Crystal  Symmetry  Case  Theory  Remark  Result  measured
SnPtSe4  C2/m  sheet, 1 layer  vdW-DF  -  cleavage energy 0.2 J m-2  -
As4S4SeTe  Imm2  -  rev-vdW-DF2  -  atomic volume 26 Å³/atom  -
Al2As3GaIn3P3  Cm  -  HSEsol  -  theoretical band gap 1.3 eV  -
IrTe2  P-3m1  I substituting for Te, 1 in 18  rev-vdW-DF2  doubtful  D(E) averaged from about 0.4 eV below to about 0.4 eV above EF 0.488 states/eV per atom  -
3R-MoS2  R3m  two-dimensional structure, 5 layers  PBE+D3(BJ)  -  cleavage energy 0.6 J m-2  -
MoS4V  P-6m2  neutral sulfur vacancy (Vac_S) (next to 3 V), 24-atom cell, from the pure elements  PBE+D3(BJ)  -  energy of formation 2.0 eV  -
ordered Ga0.375Al0.625N  Cm  germanium incorporated on the gallium sublattice (GeGa) (site 1 of 3), 1 in 6  PBEsol  doubtful: it includes the strain energy of another functional's geometry  substitution energy 2.8 eV  -
LiPd2Sn  Fm-3m  neutral tin on the lithium site (SnLi), 32-atom cell  r2SCAN  -  D(E) averaged from about 0.4 eV below to about 0.4 eV above EF 0.367 states/eV per atom  -
Ta2Zr (100)  I4/mmm  5.0 Å film  PBEsol  -  specific surface energy 2.2 J m-2  -
BiSb3Te6  Cm  neutral tellurium vacancy (VTe) (site 2 of 6), 30-atom cell, from the pure elements  LDA  -  energy of formation 1.5 eV  -
CuNi2  P-3m1  -  PBE  -  formation energy per atom 0.0 eV atom⁻¹  -
Na2ZnSnO4  C2/m  (010) surface, 4.7 Å film  PBEsol+D3  -  electron affinity (EA) 3.7 eV  -
diamond cubic Sn  -  neutral copper interstitial (Cu_i), 32-atom cell  PBEsol  -  max. displacement of host atoms 0.039 Å  -
As2Ca3H2Sr  Fmmm  -  MACE-MPA-0 (machine-learned potential)  -  modulus of rigidity (Hill average) 28.85 GPa; E_VRH 72.08 GPa; highest zone-center phonon frequency of the computed cell 1060 cm-1; energy of mixing ΔE_mix (reference states: Sr2AsH and Ca2AsH, both in space group P4/mmm) 17.15 meV atom⁻¹  -
CoNiSi6Ti  P3m1  -  PBEsol  -  lattice parameter along the a axis 3.661 Å; c lattice constant 10.74 Å  -
CoAgAs2  P-3m1  -  LDA  doubtful: it includes the strain energy of another functional's geometry  formation energy per atom 0.0 eV atom⁻¹  -
HfTiCO  R3m  neutral Hf vacancy, 28-atom cell, from the pure elements  rSCAN  doubtful: it includes the strain energy of another functional's geometry  energy of formation 2.5 eV  -
HgZnSe2  P3m1  (11-20) surface, 4.2 Å film  PBE+D3(BJ)  doubtful: it includes the strain energy of another functional's geometry  specific surface energy 0.3 J m-2  -
InGaSeTe  R3m  -  PBE+D3(BJ)  -  atomic volume 30 Å³/atom  -
AgCu2Sn  Cmcm  neutral Ag-on-Cu antisite, 32-atom cell, from the pure elements  PET-MAD-S 1.6 (machine-learned potential)  -  energy of formation 0.2 eV  -
ordered InSe0.5S0.5  R3m  two-dimensional structure, 1 layer  BLYP+D3(BJ)  -  formation energy per atom -0.5 eV atom⁻¹  -
CdLi2Pd  Fm-3m  antimony incorporated on the palladium sublattice (SbPd), 1 in 8  optB88-vdW  doubtful: it includes the strain energy of another functional's geometry  substitution energy 0.0 eV  -
Heusler Co2MnGa  Fm-3m  -  PBEsol  -  lattice parameter along the a axis 5.633 Å; density ρ 9.011 g/cc; mean NN distance 2.439 Å; closest atom–atom distance 2.439 Å  a = 5.77 Å (L21, 298 K)
CN2Ti2V (11-20)  P3m1  5.9 Å film  r2SCAN  -  work function 3.6 eV  -